Computed values

Within hybrid DFT (HSE06), a Ga–Hf defect pair (Ga_Al–Hf_Al) in θ-alumina (defect charge 0, S = 1/2, Al positions (4 × O, d_avg = 1.77 Å) and (6 × O, d_avg = 1.93 Å), ~C1 point symmetry) (remark: this charge is never the stable one) is found to have a N↑ − N↓ summed over all Al atoms of 0.11 electrons, a N↑ − N↓ summed over all Ga atoms of 0.17 electrons, a N↑ − N↓ summed over all Hf atoms of 0.33 electrons and a N↑ − N↓ summed over all O atoms of 0.40 electrons.
Within hybrid DFT (HSE06), O on N's site next to Ti on Al's site in wurtzite AlN [P63mc] (charge 0, spin 1, about Cs symmetry) is found to have a N↑ − N↓ summed over all Al atoms of 0.13 electrons, a N↑ − N↓ summed over all N atoms of 0.16 electrons, a N↑ − N↓ summed over all O atoms of 0.07 electrons and a N↑ − N↓ summed over all Ti atoms of 1.63 electrons.